r²SCAN predicts that Pt4La3Si4 [Immm] has a perceptual lightness L* of 69, an a* value of 8, a b* value of 5 and a CIELAB chroma of 9.